DFT-PBEsol gives BaSrGe (F-43m) a shear modulus (Hill average) of 11.44 GPa, a Young's modulus (Hill average) of 29.80 GPa, an elastic constant C11 of 51.50 GPa, an elastic constant C12 of 12.04 GPa, an elastic constant C44 of 7.81 GPa and a Poisson's ratio (Hill average) of 0.303.